Simulation summary

| Compound | Theory | Remark | Reaction energy (each species adsorbed separately) [eV] |
|---|---|---|---|
| elementary step CHCHCHCH* + * → CHCHCHC* + H* on Ru(0001) | rev-vdW-DF2 | not checked against measurements | -0.36 |